Computed values

- monoclinic NbGdO4: r2SCAN oxygen 2p occupation number per atom 4.8, mean energy of the filled oxygen 2p states measured from the valence band edge -2.08 eV
- rubidium dysprosium holmium sulfide (Rb3DyHo2S6) in C2/m: r2SCAN+rVV10 hole mass along the b-axis 0.64 m_0, a-axis hole mass mh,a 0.64 m_0, hole effective mass perpendicular to the ab plane 4.5 m_0
- Y3Ge2Se in Immm: r2SCAN mean ε2 over 800–2500 nm (interband only, no Drude term) 17
- Ir-Zn compound Ir3Zn in C2/m: r2SCAN minimum iridium–zinc bond distance d_min 2.66 Å, shortest Ir–Ir bond length 2.68 Å